{"compound": "Si0.5Ge0.5(100)-(2×1) slab with every dimer atom bonded to a single H", "system": "etch step (*Ge)2(*GeH)SiH + HCl(g) → (*Ge)2SiHCl + *GeH2 (HCl breaking the Si-Ge dimer bond), 1.22 nm² cell, Si site starting with one 1.49 Å bond to H and 2.38, 2.39 and 2.44 Å bonds to Ge", "method": "r2SCAN+rVV10", "remark": "not checked against measurements; one random arrangement of the alloy", "adsorption energy before reaction (negative if bound) [eV]": -0.14, "reaction energy (from the separated reactants to the product) [eV]": -0.85}
{"compound": "hydroxylated (101) surface of α-cristobalite SiO2, 4.9 OH nm⁻², all single silanols", "system": "reaction O-MoCl4* + AlHMe2 → O-MoHCl3* + AlMe2Cl (ligand swap with a co-reactant; following O-H* + MoCl5 → O-MoCl4* + HCl; the grafted Mo is bonded to one O of the surface), slab model with a 1.63 nm² lateral cell", "method": "rev-vdW-DF2//r2SCAN+rVV10", "remark": "not checked against measurements", "adsorption energy before reaction (negative if bound) [eV]": -1.55, "reaction energy (from the separated reactants to the separated products) [eV]": -0.70, "reaction energy (from the separated reactants to the adsorbed products, before desorption) [eV]": -1.70, "desorption energy of the gaseous product [eV]": 1.00}
{"compound": "clean Ge(001)-2×1, strained by −3.0% in its plane", "system": "reaction SiH2Cl2(g) → SiH2Cl* + Cl* (dissociative adsorption; the two halves go to facing atoms of two dimer rows) at whichever two nearby dimer atoms give the lowest path (bare Ge and bare Ge), 2.41 nm² cell", "method": "r2SCAN+rVV10", "remark": "not checked against measurements", "adsorption energy before reaction (negative if bound) [eV]": -0.47, "reaction energy (from the separated reactants to the product) [eV]": -1.15}
{"compound": "H-covered Si(001)-2×1 with rebonded SB steps", "system": "reaction PH3(g) + H* → PH2* + H2(g) (exchange with a surface group; the two bonds swap partners) at a surface Si atom that is rebonded to a step, 4.73 nm² cell", "method": "rev-vdW-DF2//r2SCAN+rVV10", "remark": "not checked against measurements", "adsorption energy before reaction (negative if bound) [eV]": -0.25, "reaction energy (from the separated reactants to the separated products) [eV]": -0.30, "reaction energy (from the separated reactants to the adsorbed products, before desorption) [eV]": -0.36, "desorption energy of the gaseous product [eV]": 0.06}